Computed values

| crystal | symmetry | method | hole effective mass (harmonic mean over directions) [m0] | experiment |
|---|---|---|---|---|
| cadmium indium sulfide (CdIn2S4) | R-3m, rhombohedral | rSCAN | 0.921 | CdIn2S4 (Fd-3m): hole mass 0.3 m_e |
| Ca2Al2Se5 | P-3m1, trigonal | HLE16 | 0.865 | - |